- SnPtS2Se2 (P3m1), Bi substituting for Pt (site 2 of 2), 16.7% Bi: r2SCAN+D3(BJ) a 3.701 Å, lattice constant c 23.32 Å, doped-site bond distance d_avg, averaged over the 6 nearest neighbours 2.762 Å, ΔV/V (per-atom volumes) 2.141 %
- Sb4Se3Te3 (C2/m): rev-vdW-DF2 a 19.78 Å, b 4.191 Å, lattice constant c 7.260 Å, crystal density 6.149 g cm⁻³, mean distance to the closest neighbouring atom 2.914 Å, β (conventional cell) 96.72 degrees